Calculations on orthorhombic FeO6PdPt2 (space group Cmmm) with r2SCAN+U yield a nearest neighbours (Pd–O) of 1.97 Å, a nearest neighbours (Pt–O) of 2.01 Å and a nearest neighbours (Fe–O) of 2.19 Å.

Calculations on Ac2BiIrO8 (space group P-1) with r2SCAN yield a nearest neighbours (Ir–O) of 1.92 Å, a nearest neighbours (Bi–O) of 2.07 Å and a nearest neighbours (Ac–O) of 2.42 Å.

With r2SCAN, we obtain for monoclinic AgGaSSe (space group Cc) a nearest neighbours (Ga–S) of 2.30 Å, a nearest neighbours (Ga–Se) of 2.41 Å and a nearest neighbours (Ag–S) of 2.53 Å.

With r2SCAN+rVV10, we obtain for wurtzite cuprous iodide a nearest neighbours (Cu–I) of 2.58 Å.

With r2SCAN, we obtain for TlC4O2F2 (space group P-1) a nearest neighbours (C–O) of 1.25 Å, a nearest neighbours (C–F) of 1.33 Å, a nearest neighbours (C–C) of 1.39 Å and a nearest neighbours (Tl–O) of 2.76 Å.

With r2SCAN, we obtain for BaCl2·2H2O (space group P21/c) a nearest neighbours (O–H) of 0.97 Å, a nearest neighbours (H–Cl) of 2.14 Å and a nearest neighbours (Ba–O) of 2.84 Å.

With r2SCAN, we obtain for rhombohedral AgBiS2 (silver bismuth sulphide) (space group R-3m) a nearest neighbours (Ag–S) of 2.79 Å and a nearest neighbours (Bi–S) of 2.84 Å.

With r2SCAN, we obtain for Ba2SmSbO6 (space group Fm-3m) a nearest neighbours (Sb–O) of 1.99 Å, a nearest neighbours (Sm–O) of 2.28 Å and a nearest neighbours (Ba–O) of 3.02 Å.